Crystal; Symmetry; System; Method; Result
orthorhombic Co2N; Pnnm; +2.4% equibiaxial strain in (001); r2SCAN+rVV10; "electronic density of states near the Fermi level (within about 0.2 eV) 0.806 states/eV per atom; strain energy 12.76 meV/atom; average in-plane stress (tensile positive) 9.406 GPa"
tetragonal GaMnSi; I4/mmm; -1% equibiaxial strain in (001); WC; electronic density of states near the Fermi level (within about 0.2 eV) 0.636 states/eV per atom
tetragonal BiIn4Sb2Se; I-42m; +2% equibiaxial strain in (100); r2SCAN+D4; "electronic density of states near the Fermi level (within about 0.2 eV) 0.258 states/eV per atom; strain energy 3.537 meV/atom; average in-plane stress (tensile positive) 0.788 GPa"
TiVSi; P4/nmm; -; HISS; electronic density of states near the Fermi level (within about 0.2 eV) 0.411 states/eV per atom
trigonal Mn2MoO6; P-31m; -; r²SCAN; "electronic density of states near the Fermi level (within about 0.2 eV) 0.195 states/eV per atom; DOS spin polarization near EF 47.78 %; largest on-site spin moment 2.990 Bohr magnetons"
tetragonal GeNi2Ru2Si; P4mm; -; HSE06; "electronic density of states near the Fermi level (within about 0.2 eV) 0.174 states/eV per atom; DOS spin polarization near EF -50.91 %; largest on-site spin moment 1.327 Bohr magnetons"
tetragonal AlNb3Ru4; I4/mmm; -; PBEsol; "electronic density of states near the Fermi level (within about 0.2 eV) 0.727 states/eV per atom; shear modulus (VRH average) 94.16 GPa; Hill Young's modulus EH 251.1 GPa; stiffness matrix element C11 376.6 GPa; stiffness matrix element C12 164.8 GPa; stiffness matrix element C13 212.1 GPa"
alpha-Sn; Fd-3m; -0.5% biaxial strain in the (110) plane; LAK; "electronic density of states near the Fermi level (within about 0.2 eV) 0.034 states/eV per atom; strain energy 0.471 meV/atom; average in-plane stress (tensile positive) -0.404 GPa"